Compound & Symmetry & Method & Result \\
\hline
Bi2 Cr1 Mn1 O6 & P1, #1 & r2SCAN+U & d$_{NN}$(Mn–O) 1.92 Å; d$_{NN}$(Cr–O) 1.96 Å; d$_{NN}$(Bi–O) 2.24 Å \\
Ac2 Hg1 I1 O8 & C2/m, #12 & DFT-r2SCAN & d$_{NN}$(I–O) 1.86 Å; d$_{NN}$(Hg–O) 1.97 Å; d$_{NN}$(Ac–O) 2.47 Å \\
Co2 Si2 Tm1 & I4/mmm, #139 & DFT-r2SCAN & d$_{NN}$(Co–Si) 2.24 Å; d$_{NN}$(Tm–Si) 2.97 Å \\
Br8 Ge1 In3 Tl3 & R$\bar{3}$m, #166 & r2SCAN+rVV10 & d$_{NN}$(Ge–Br) 2.85 Å; d$_{NN}$(In–Br) 3.25 Å; d$_{NN}$(Tl–Br) 3.28 Å \\
Cl1 I1 O1 & P2$_{1}$/c, #14 & r2SCAN+rVV10 & d$_{NN}$(I–O) 1.91 Å; d$_{NN}$(I–Cl) 2.51 Å \\
Br1 Cl6 Rb1 Ru1 & P1, #1 & r2SCAN+rVV10 & d$_{NN}$(Ru–Cl) 2.28 Å; d$_{NN}$(Br–Cl) 2.40 Å; d$_{NN}$(Rb–Cl) 3.28 Å \\
Ac1 Ni1 O6 Re1 & P312, #149 & r2SCAN+U & d$_{NN}$(Re–O) 1.88 Å; d$_{NN}$(Ni–O) 2.04 Å; d$_{NN}$(Ac–O) 2.53 Å \\
Mn1 Ni1 Se3 Sn1 & P2$_{1}$/m, #11 & r2SCAN+rVV10 & d$_{NN}$(Ni–Se) 2.27 Å; d$_{NN}$(Ni–Sn) 2.61 Å; d$_{NN}$(Mn–Se) 2.63 Å \\
SrPd4Ge12 & Im-3 & DFT-r2SCAN & d$_{NN}$(Ge–Ge) 2.50 Å; d$_{NN}$(Pd–Ge) 2.51 Å; d$_{NN}$(Sr–Ge) 3.36 Å \\
Ra2CeUO6 & Fm-3m & r2SCAN+U & d$_{NN}$(U–O) 2.15 Å; d$_{NN}$(Ce–O) 2.35 Å; d$_{NN}$(Ra–O) 3.18 Å \\
Ac2 Co1 Ni1 O6 & R$\bar{3}$, #148 & r2SCAN+U & d$_{NN}$(Co–O) 1.91 Å; d$_{NN}$(Ni–O) 2.01 Å; d$_{NN}$(Ac–O) 2.67 Å \\
K2LiTiAs2 & Ibam & r2SCAN+rVV10 & d$_{NN}$(Ti–As) 2.55 Å; d$_{NN}$(Li–As) 2.72 Å; d$_{NN}$(K–Li) 3.39 Å \\
Al1 C1 Zr2 & R$\bar{3}$m, #166 & DFT-r2SCAN & d$_{NN}$(Zr–C) 2.30 Å; d$_{NN}$(Zr–Al) 3.04 Å \\
Au1 C1 Ti2 & R$\bar{3}$m, #166 & DFT-r2SCAN & d$_{NN}$(Ti–C) 2.12 Å; d$_{NN}$(Ti–Au) 2.85 Å \\
Mn5Fe5Ga2 & C2/m & DFT-r2SCAN & d$_{NN}$(Mn–Ga) 2.54 Å; d$_{NN}$(Fe–Fe) 2.55 Å; d$_{NN}$(Mn–Mn) 2.59 Å; d$_{NN}$(Mn–Fe) 2.60 Å \\
Au2 La1 Si1 & Cmcm, #63 & DFT-r2SCAN & d$_{NN}$(Au–Si) 2.63 Å; d$_{NN}$(La–Si) 3.11 Å \\